Calculated properties

substitutional W at the Ti site 4.6 Å below the Si/Ti-terminated C54-TiSi2(131) surface, axis convention a < b < c by rev-vdW-DF2 => height of W above the clean surface's top atoms -4.60 Å, displacement of W from the lattice site 0.01 Å, distance from W to the nearest Si 2.55 Å, Bader charge of W 0.08 e, largest displacement of a host atom 0.05 Å